DFT results

Compound & Symmetry & Method & CIE 1976 lightness & a* & b* coordinate in CIELAB colour space & CIELAB chroma C* \\
\hline
NbPd6Bi & P4/mmm & DFT-r2SCAN & 82 & -1 & 3 & 3 \\
Au2SbP2 & C2/m & DFT-r2SCAN & 76 & 3 & 2 & 3 \\